Calculated properties

[DD-r2SCANH] FHO [P2₁2₁2₁, #19]: theoretical direct band gap = 11.06 eV
[SevenNet-l3i5 (machine-learned potential)] Mn₃Nb₂Ti [P4/mmm, #123], -1% uniaxial strain along [100] (remark: without LO-TO splitting): highest phonon wavenumber at q = 0 (without LO–TO splitting) = 295 cm⁻¹
[r2SCAN+D3(BJ)] BiSbAlS4Cl [Cm], on the lattice of BiSbAlS4Br: theoretical direct band gap = 2.024 eV
[LDA] ordered Sr₀.₅Ba₀.₅TiN₂ [P4mm, #99]: theoretical E_gap = 0.67 eV
[PBEsol] Hf2Mo [Cmcm], -1% uniaxial strain along [010]: average volume per atom = 19.1 Å³/atom
[LDA] CdPb₃Se₄ [R3̄m, #166] (remark: doubtful: it includes the strain energy of another functional's geometry): heat of formation = -0.55 eV/atom
[r2SCAN+rVV10] Ga₅LaNi₂ [Immm, #71]: average volume per atom = 16.6 Å³/atom
[PBEsol] Hf₂S₂Se₄Zr [Cm, #8]: vL (polycrystal) = 3.666 km s⁻¹, transverse elastic wave velocity in the polycrystal = 2.204 km s⁻¹, θD from the mean sound velocity = 252.3 K